Compound  Space group  Method  Formation energy [eV per atom]
NaCuInS₃  Imm2  MACE-MPA-0 (machine-learned potential)  -0.40
Sr₃Si₂P₄  C2/c  SevenNet-l3i5 (machine-learned potential)  -0.89
Hg4Cr2As3I3  Pm  PET-OMat-S (machine-learned potential)  -0.01
PtAgCu4  Pm  GGA-PBEsol  -0.03